compound & space group & case & functional & remark & result \\
\hline
(0001) D019 Ni₃Sn surface & - & no spin & r²SCAN & - & E_vac − E_F 4.78 eV \\
rhombohedral Zn₄Ti₃Ge₃O₁₆ & R32 & - & HSE06 & - & magnetic moment 0.00 μB per atom \\
hexagonal YCo₃B₂ & P6/mmm & - & r²SCAN & - & G 139 GPa; modulus of elasticity 340 GPa \\
hexagonal TiW₄C₅ & P6₃/mmc & compare: mixture & LDA & - & theoretical Kohn–Sham gap in the local-density approximation (LDA) 0.00 eV \\
hexagonal Ni₆IrCu & P6̄m2 & - & r²SCAN & - & formation energy 0.03 eV atom⁻¹ \\
MoGa2 & Fddd & - & r²SCAN+rVV10 & - & G 69 GPa; modulus of elasticity 181 GPa \\
LiCu2AsS4 & I-4 & - & HSEsol & - & volume 18.2 Å³ per atom \\
(0001) trigonal Hf₅N₆ surface & P3̄m1 & - & r²SCAN & on (0001), O next to Hf, H to Hf and N & dissociation barrier of adsorbed H₂O (r2SCAN) 0.40 eV; H₂O dissociation TS energy (r2SCAN) -0.09 eV \\
tetragonal ordered Nd₂Te₀.₅Se₂.₅ & I4̄ & - & r²SCAN+rVV10 & - & volume 27.2 Å³ per atom \\
triclinic CaSiF₆ (calcium silicofluoride) & P1̄ & - & r²SCAN & - & volume 11.3 Å³ per atom \\
Ni4Al3Ge & Im-3m & neutral Ni vacancy & r²SCAN & - & vacancy-induced change in total magnetic moment 0.00 μB \\
Co2Sn13 & P-1 & (001) surface, no spin & r²SCAN & - & E_vac − E_F 4.12 eV \\